- MgZn4S4Se (Imm2): r²SCAN formation energy -1.09 eV per atom
- tetragonal YbK₂Cl₄ (No. 139): PET-OMat-S (machine-learned potential) formation energy -2.01 eV per atom
- orthorhombic AgLuSrSe₃ (No. 63): r2SCAN+D3(BJ)-ATM formation energy -1.71 eV per atom
- rhombohedral InLuSe₂ (No. 160): HSE (remark: doubtful: it includes the strain energy of another functional's geometry) formation energy -1.40 eV per atom